| Compound | Space group | System | Method | Remark | Result |
|---|---|---|---|---|---|
| CdCaCl4 | - | atomically thin sheet, cell parameters taken from CaZnCl4 | PBE+D3(BJ) | - | CBM depth below vacuum 3.8 eV |
| PbGe3Se8 | Cmmm | cell parameters taken from PbSn3Se8 | DFT-PBEsol | - | density of electronic states g(E) within roughly 0.4 eV on either side of the Fermi level 0.850 states/eV per atom |
| AlBN2 | Amm2 | at p = 4 GPa | r2SCAN+rVV10 | - | calculated lowest direct bandgap 3.494 eV |
| CuY2KS4 | Cmcm | under biaxial strain of +1% in the (001) plane | hybrid DFT (HSE06) | - | calculated bandgap energy 1.9 eV |
| VFeBa2O6 | Pmm2 | under biaxial strain of -1.5% in the (100) plane | DFT-PBEsol | - | first-shell V bond distance (max.) 1.947 Å; strain perpendicular to the (100) plane 1.040 % |
| Sn3S5Se | P3m1 | +3% uniaxial strain along [0001] | PBE+D3(BJ) | - | volume per atom 24 A^3/atom |
| W3TaSe8 | Pmm2 | under biaxial strain of +1.5% in the (010) plane | PBE+D3(BJ) | doubtful | density of electronic states g(E) within roughly 0.4 eV on either side of the Fermi level 0.253 states/eV per atom |
| CrOBr | - | atomically thin sheet, both in-plane lattice constants changed by +3% | PBE+U | - | hole effective mass m_h* harmonically averaged over directions 0.937 m₀; largest local magnetic moment (spin contribution) 3.055 μB; ΔE vs. the undeformed cell 19.03 meV atom⁻¹; mean in-plane stress (σ_xx + σ_yy)/2 (negative in compression) 4.377 N/m |
| Au2Pd2Pt3Ni | Fmm2 | under biaxial strain of +2.25% in the (010) plane | DFT-PBE | - | volume per atom 16 A^3/atom |
| ordered In0.5Ga0.5Se | I222 | - | SevenNet-l3i5 (machine-learned potential) | - | volume per atom 27 A^3/atom |
| Ga2InScO6 | P3m1 | under biaxial strain of +1% in the (0001) plane | WC | doubtful | hole effective mass m_h* harmonically averaged over directions 1.734 m₀ |
| PdPt3Ge2Si2 | Pm | +2.4% biaxial strain in the (001) plane | DFT-PBE | - | first-shell Si bond distance (max.) 3.050 Å; strain perpendicular to the (001) plane -2.394 % |
| NiCoBi2O6 | P4mm | - | DFT-PBE | - | net spin moment 0.2 μB per atom |
| Zr2Pb3O7 | I4/mmm | - | DFT-PBEsol | - | volume per atom 15 A^3/atom |
| SnSi2Ge3 | Imm2 | -3% axial strain in the [010] direction | GLLB-SC | - | calculated bandgap energy 0.5 eV |
| MoWTaP3 | P-6m2 | P-6m2-ordered, unlike-pair fraction 14% | DFT-PBEsol | - | formation energy from the elements -0.8 eV/atom |
| ordered Ta0.5Nb0.5Fe2In | R-3m | under biaxial strain of +2.4% in the (0001) plane | DFT-PBE | - | calculated bandgap energy 0.0 eV |
| rhombohedral double perovskite TaBiBa2O6 | - | under biaxial strain of -3% in the (0001) plane | DFT-PBEsol | - | CBM effective mass 0.51 m₀ |
| ScZn2CrO5 | P63/mmc | - | PBE+U | - | net spin moment 0.3 μB per atom |
| In2GaAl4P7 | Imm2 | - | MACE-MPA-0 (machine-learned potential) | - | volume per atom 22 A^3/atom |
| In3P2As | Imm2 | +1.5% axial strain in the [100] direction | GFN1-xTB (tight binding) | - | volume per atom 27 A^3/atom |
| NbCrN2 | R-3m | at p = 15 GPa | DFT-PBEsol | - | cell length a 3.003 Å; c 13.85 Å; density 7.964 g/cm³; mean nearest-neighbour distance 2.054 Å; minimum first-shell distance around Cr 2.022 Å; first-shell Cr bond distance (max.) 2.022 Å |
| ordered TiGe0.5Si1.5 | C222 | -0.75% axial strain in the [001] direction | DFT (r2SCAN) | - | volume per atom 14 A^3/atom |
| HfCaO2S | P4/mmm | - | WC | doubtful | hole effective mass m_h* harmonically averaged over directions 1.601 m₀ |
| LaN | P63mc | cell parameters taken from AcN | DFT (r2SCAN) | without LO-TO splitting | ω_max(Γ) 392 1/cm |
| HfTiS4 | P-3m1 | +1% biaxial strain in the (0001) plane | PET-OMat-S+D3(BJ) (machine-learned potential) | - | lowest zone-center optical phonon frequency (negative if imaginary) -41.37 1/cm |
| IrSb3 | Im-3 | -2.4% axial strain in the [111] direction | DFT (r2SCAN) | - | lowest zone-center optical phonon frequency (negative if imaginary) 85.14 1/cm |
| NiPdPt2Si4 | Pm | - | MACE-MPA-0 (machine-learned potential) | - | volume per atom 14 A^3/atom |
| CdMn2SiO6 | P-3m1 | - | DFT-PBE | not the ground state | net spin moment 0.8 μB per atom |
| Sn2CdSeTe2 | P3m1 | - | DFT-PBE | - | volume per atom 30 A^3/atom |
| HfZnO3 | Cm | - | DFT (r2SCAN) | - | hole effective mass m_h* harmonically averaged over directions 1.156 m₀ |
| ordered PtGe0.5Si0.5 | Pmn21 | under biaxial strain of +0.5% in the (010) plane | DFT-PBE | - | first-shell Ge bond distance (max.) 2.996 Å; strain perpendicular to the (010) plane -0.576 % |